Calculated properties

* F-43m GaAs with [P_As] = 1.4×10²¹ cm⁻³ (6.25% of As sites), non-SOC calculation, ordered array of neutral impurities, host at its undoped r2SCAN lattice constants: TASK on r2SCAN geometries (remark: not checked against measurements) energy of the L valley above the CBM (undoped) 0.340 eV, doping shift ΔE_L − ΔE_c of the CB valley at L relative to the band edge -0.021 eV
* unfunctionalized AlN(101̄0), ordered monolayer of the sulfonic acid C6H6O3S (R-SO3H → RSO3* + H*, R = phenyl, H* on a surface anion), packing density 3.24 molecules/nm², 1 per supercell: BEEF-vdW on rev-vdW-DF2 geometries (remark: this kind of calculation missed its lab check; such changes were mostly too negative) ΔΦ (vacuum level shift, no band bending) -1.46 eV
* hexagonal Co in P6₃/mmc, no. 194, suspended (101̄0)-oriented film, 2.98 nm in thickness,, 28 atomic layers thick, both Co surface layers 0.71 Å above the subsurface layer as cut, current in the [0001] direction at 300 K: r2SCAN on rescaled PBEsol geometries (remark: not checked against measurements; a lower magnetic state may have been missed) Sharvin conductance per unit width 42.0 G₀/nm, ballistic conductance per unit area 1.08 ×10¹⁵ S/m², ballistic conductance per area normalized to the bulk value 0.794, conductivity normalised by its bulk value at the same constant τ 0.739, majority-spin fraction of the ballistic conductance 39 %
* otherwise H-covered Ge(001)-2×1, reaction SiHCl3(g) → SiHCl2* + Cl* (dissociative adsorption; SiHCl2 goes to the Ge atom and Cl to the Sn atom) at the two atoms of one dimer (bare Ge and bare Sn), 2.56 nm² cell: HSE06-D3(BJ)//r2SCAN+rVV10 (remark: not checked against measurements) adsorption energy of the reactant before it reacts (negative values mean binding) -0.62 eV, reaction energy with the separated reactants as the zero of energy, to the product -1.70 eV
* 4H-SiC in P6₃mc, no. 186, vanadium replacing Si complexed with an interstitial H atom, hexagonal Si site, spin moment 2 μB in charge state 0 and 1 μB in charge state -1, metastable in charge state 0: HSE06 (remark: a lower electronic state was found; such energies were too low in their lab check) vertical photoionisation energy for electron release from charge state -1 2.85 eV, vertical emission energy for radiative hole capture at charge state -1 0.29 eV
* capacitor at V = 0 (film: wurtzite Al₀.₆₇Sc₀.₃₃N (0001), both electrodes: TiN (111) with Ti termination), 8 cation planes thick, ordered alloy with zigzag chains of the rarer cation, rock-salt TiN strained to fit the film, single domain, with Si in place of all the outermost cations at its top interface, polarized toward the top interface: RPBE on r2SCAN+rVV10 geometries (remark: not checked against measurements; the electrode is strained by up to 5.6%) normal component of the electric field within the film (negative if directed against the polarisation) 6.5 MV/cm
* amorphous phase of In-Ga-Zn-O with 1:1:2 cation stoichiometry, Zn atom (bonded to 4 O; 3.31 Å from the defect) at an O vacancy with one H 2.1 Å away (charge -1; as H on metal; the missing O was bonded to 1 Ga and 3 Zn; the metals nearest to the vacant site are Ga at 1.5 Å, Zn at 1.7 Å, Zn at 1.8 Å, Zn at 2.0 Å and Zn at 3.3 Å): r²SCAN (remark: such values missed their lab check; a learned potential made the glass; it may ionize in a larger cell; metals trap two of the electrons, and in HSE06 such forms are almost never as stable as charge +1) ⁶⁷Zn quadrupole coupling constant (C_Q) -20.5 MHz, electric field gradient asymmetry parameter 0.48
* isolated Ag adatom on strained Au(111) (in-plane ε_xx = ε_yy = −1.5%): transition-state theory on r2SCAN+rVV10 (remark: not checked against measurements; only a scale, as the barrier is under 3 kT) jump rate per path along the easiest diffusion direction at 25 °C 9e+10 s⁻¹, jump rate per path along the easiest diffusion direction at 100 °C 1.6e+11 s⁻¹, jump rate per path along the easiest diffusion direction at 250 °C 3e+11 s⁻¹, jump rate per path along the easiest diffusion direction at 400 °C 4.3e+11 s⁻¹